Computed values

Crystal & Symmetry & System & Method & Remark & Result & measured \\
\hline
MgCoNi3O8 & R-3m, rhombohedral & -3% biaxial strain in the (11-20) plane & PBEsol & - & atomic volume 9.6 Å³ per atom & - \\
Hf3C2Sb & P63/mmc, hexagonal & +1.5% biaxial strain in the (0001) plane, other dimensions held & BEEF-vdW & - & calculated bandgap 0.00 eV & - \\
C18H8B2N4O4 & P-1, triclinic & at 3 GPa & CHGNet 0.3.0+D3(BJ) (machine-learned potential) & doubtful: the cell isn't fully relaxed & softest optical mode frequency at q = 0 (negative if unstable) 58.03 1/cm & - \\
BiAuF6 & Fm-3m, cubic & - & mTASK & - & DOS within ~0.2 eV of E_F 0.429 states/eV per atom & - \\
MnPbSb2O8 & Cmmm, orthorhombic & - & HSE06 & - & calculated bandgap 0.00 eV & - \\
europium orthotantalate & C2/c, monoclinic & - & GAM & doubtful: it includes the strain energy of another functional's geometry & enthalpy of formation -2.32 eV atom⁻¹ & - \\
24R-silicon carbide & - & - & PBEsol & - & electron band mass 0.45 m_0 & SiC (phase not stated): electron mass 0.6 m_e (mean value) \\
ordered BAl1.5In0.5N3 & P1, triclinic & - & PET-OMAD-S (machine-learned potential) & - & atomic volume 9.4 Å³ per atom & - \\
Hf2TaSi2Ge & Cmmm, orthorhombic & - & PBEsol & - & atomic volume 16.8 Å³ per atom & - \\
CsPrCdSe3 & Cmcm, orthorhombic & -1% biaxial strain in the (001) plane & HSE06 & - & largest local magnetic moment (spin contribution) 1.999 Bohr magnetons & - \\
IrCoPb2 & P4/mmm, tetragonal & - & MACE-MPA-0 (machine-learned potential) & without LO-TO splitting & highest phonon wavenumber at q = 0 (without LO–TO splitting) 114 1/cm & - \\
CrFe5Ni & R3m, rhombohedral & - & MEAM (force field) & - & C44 38.13 GPa; Poisson's ratio (Hill) 0.379; isotropic aggregate V_P 5.545 km s⁻¹; polycrystalline transverse sound velocity 2.451 km s⁻¹; θ_D^el 362.6 K & - \\